First-principles data

Crystal  Symmetry  Method  Energy above the ground-state hull [meV/atom]  E_coh per atom [eV/atom]  Crystal density [g/cm³]  Formation energy per atom including spin-orbit coupling [eV/atom]
KNp(AsO4)2  C2/m  DFT (r2SCAN)  42  4.80  4.40  -2.005